Simulation summary

Formula & Space group & Theory & Result \\
\hline
tetragonal Al2 Pd5 Yb1 & I4/mmm & r2SCAN meta-GGA & mean Bader basin volume (Yb) 14.0 Å³; mean Bader basin volume (Pd) 19.9 Å³; mean Bader basin volume (Al) 5.7 Å³ \\
rhombohedral Ga2 Mg1 Rh2 Zn2 & R-3m & r2SCAN meta-GGA & mean Bader basin volume (Mg) 5.2 Å³; mean Bader basin volume (Rh) 20.5 Å³; mean Bader basin volume (Zn) 14.1 Å³; mean Bader basin volume (Ga) 15.1 Å³ \\
triclinic C$_8$H$_6$N$_6$O$_5$ & P-1 & r2SCAN+rVV10 & mean Bader basin volume (C) 9.2 Å³; mean Bader basin volume (H) 5.5 Å³; mean Bader basin volume (O) 15.4 Å³; mean Bader basin volume (N) 10.8 Å³ \\
monoclinic Ir1 Pd1 Te4 & P2/m & r2SCAN+rVV10 & mean Bader basin volume (Pd) 18.5 Å³; mean Bader basin volume (Ir) 20.2 Å³; mean Bader basin volume (Te) 27.2 Å³ \\
orthorhombic Ir2 Mg8 Pd1 & Immm & r2SCAN meta-GGA & mean Bader basin volume (Mg) 6.7 Å³; mean Bader basin volume (Ir) 48.6 Å³; mean Bader basin volume (Pd) 45.3 Å³ \\
tetragonal Ga1 Ni2 Sc3 & P4/mmm & r2SCAN meta-GGA & mean Bader basin volume (Sc) 11.2 Å³; mean Bader basin volume (Ni) 21.0 Å³; mean Bader basin volume (Ga) 24.2 Å³ \\
CsLiGd2S4 & Cmcm & r2SCAN+rVV10 & mean Bader basin volume (Cs) 33.9 Å³; mean Bader basin volume (Li) 3.3 Å³; mean Bader basin volume (Gd) 17.2 Å³; mean Bader basin volume (S) 32.2 Å³ \\
tetragonal Ba1 Mg4 Si3 & P4/mmm & r2SCAN meta-GGA & mean Bader basin volume (Ba) 26.9 Å³; mean Bader basin volume (Mg) 7.4 Å³; mean Bader basin volume (Si) 42.1 Å³ \\
monoclinic As1 Au1 Sc4 Te2 & P2/m & r2SCAN meta-GGA & mean Bader basin volume (Sc) 11.8 Å³; mean Bader basin volume (Au) 33.9 Å³; mean Bader basin volume (As) 31.4 Å³; mean Bader basin volume (Te) 37.4 Å³ \\
RbReCl4 & Cmcm & r2SCAN+rVV10 & mean Bader basin volume (Rb) 27.2 Å³; mean Bader basin volume (Re) 13.3 Å³; mean Bader basin volume (Cl) 28.4 Å³ \\
trigonal Cu1 Nb2 S4 & P3m1 & r2SCAN+rVV10 & mean Bader basin volume (Cu) 12.7 Å³; mean Bader basin volume (Nb) 13.0 Å³; mean Bader basin volume (S) 21.4 Å³ \\
CsCl-type sodium hydride & - & r2SCAN meta-GGA & mean Bader basin volume (Na) 9.5 Å³; mean Bader basin volume (H) 15.7 Å³ \\
hexagonal aluminum monoselenide & P-6m2 & r2SCAN+rVV10 & mean Bader basin volume (Al) 9.5 Å³; mean Bader basin volume (Se) 37.2 Å³ \\
inverse perovskite Ti$_3$InN & - & r2SCAN meta-GGA & mean Bader basin volume (Ti) 11.5 Å³; mean Bader basin volume (In) 27.0 Å³; mean Bader basin volume (N) 12.0 Å³ \\
triclinic Co1 Cu2 F8 & P-1 & r2SCAN+U+rVV10 & mean Bader basin volume (Cu) 7.9 Å³; mean Bader basin volume (Co) 7.4 Å³; mean Bader basin volume (F) 13.2 Å³ \\
orthorhombic Cl3 Fe1 K1 & Pnma & r2SCAN+U & mean Bader basin volume (K) 20.4 Å³; mean Bader basin volume (Fe) 11.3 Å³; mean Bader basin volume (Cl) 29.3 Å³ \\
orthorhombic perovskite lutetium cobaltite & - & r2SCAN+U & mean Bader basin volume (Lu) 11.0 Å³; mean Bader basin volume (Co) 7.1 Å³; mean Bader basin volume (O) 10.5 Å³ \\
hexagonal Bi3 N1 Zr5 & P6$_3$/mcm & r2SCAN meta-GGA & mean Bader basin volume (Zr) 16.5 Å³; mean Bader basin volume (Bi) 31.2 Å³; mean Bader basin volume (N) 12.8 Å³ \\
triclinic Ag3 Au4 Zn4 & P-1 & r2SCAN meta-GGA & mean Bader basin volume (Ag) 16.9 Å³; mean Bader basin volume (Au) 20.1 Å³; mean Bader basin volume (Zn) 12.1 Å³ \\
monoclinic C3 Si3 Ta2 Ti4 & C2/c & r2SCAN meta-GGA & mean Bader basin volume (Ti) 9.0 Å³; mean Bader basin volume (Ta) 13.2 Å³; mean Bader basin volume (Si) 19.5 Å³; mean Bader basin volume (C) 12.0 Å³ \\
monoclinic Ag2 Al1 Mg2 & C2/c & r2SCAN meta-GGA & mean Bader basin volume (Mg) 6.5 Å³; mean Bader basin volume (Ag) 27.4 Å³; mean Bader basin volume (Al) 22.2 Å³ \\
monoclinic Cu1 Nb2 O9 Sr3 & C2/m & r2SCAN+U & mean Bader basin volume (Sr) 16.4 Å³; mean Bader basin volume (Cu) 8.6 Å³; mean Bader basin volume (Nb) 8.7 Å³; mean Bader basin volume (O) 13.2 Å³ \\
tetragonal Cu1 Hf2 Ti1 & P4/mmm & r2SCAN meta-GGA & mean Bader basin volume (Hf) 20.0 Å³; mean Bader basin volume (Ti) 14.5 Å³; mean Bader basin volume (Cu) 18.3 Å³ \\
monoclinic C$_{16}$H$_{12}$CdN$_6$O$_4$ & C2/c & r2SCAN+rVV10 & mean Bader basin volume (Cd) 15.0 Å³; mean Bader basin volume (C) 8.8 Å³; mean Bader basin volume (O) 15.9 Å³; mean Bader basin volume (N) 14.4 Å³; mean Bader basin volume (H) 5.8 Å³ \\
orthorhombic Ca1 Ge1 Pt2 & Cmcm & r2SCAN meta-GGA & mean Bader basin volume (Ca) 12.3 Å³; mean Bader basin volume (Pt) 23.1 Å³; mean Bader basin volume (Ge) 14.2 Å³ \\
trigonal Al1 Ga6 Y2 & P-3m1 & r2SCAN meta-GGA & mean Bader basin volume (Y) 16.5 Å³; mean Bader basin volume (Ga) 20.9 Å³; mean Bader basin volume (Al) 11.1 Å³ \\
Y3Zn8Ga3 & Immm & r2SCAN meta-GGA & mean Bader basin volume (Y) 16.1 Å³; mean Bader basin volume (Zn) 17.8 Å³; mean Bader basin volume (Ga) 19.5 Å³ \\
tetragonal Al2 Cu1 Fe1 Ir2 Zr2 & P-4m2 & r2SCAN meta-GGA & mean Bader basin volume (Zr) 12.4 Å³; mean Bader basin volume (Fe) 14.7 Å³; mean Bader basin volume (Ir) 26.7 Å³; mean Bader basin volume (Cu) 14.7 Å³; mean Bader basin volume (Al) 7.7 Å³ \\
monoclinic B3 Cd1 O6 Rb1 & C2/c & r2SCAN meta-GGA & mean Bader basin volume (Rb) 25.4 Å³; mean Bader basin volume (Cd) 16.8 Å³; mean Bader basin volume (B) 1.6 Å³; mean Bader basin volume (O) 17.1 Å³ \\
triclinic C$_{22}$H$_{40}$N$_{14}$S$_4$ & P-1 & r2SCAN+rVV10 & mean Bader basin volume (C) 8.8 Å³; mean Bader basin volume (H) 5.1 Å³; mean Bader basin volume (N) 16.3 Å³; mean Bader basin volume (S) 31.2 Å³ \\
YNiIr2Al4 & R-3m & r2SCAN meta-GGA & mean Bader basin volume (Y) 17.0 Å³; mean Bader basin volume (Ni) 14.4 Å³; mean Bader basin volume (Ir) 32.2 Å³; mean Bader basin volume (Al) 8.2 Å³ \\
monoclinic Fe1 In1 Na2 O4 & P2/m & r2SCAN+U & mean Bader basin volume (Na) 7.8 Å³; mean Bader basin volume (Fe) 8.0 Å³; mean Bader basin volume (In) 11.5 Å³; mean Bader basin volume (O) 14.2 Å³ \\